Simulation summary

Within r²SCAN, the point defect W_Ga in luzonite Ga3AlAs4 (ordered phase of the alloy) (remark: this charge state isn't settled) is found to have a W–As nearest-neighbour bond length for charge 0 of 2.46 Å and a displacement of W from the lattice site in charge state 0 of 0.01 Å.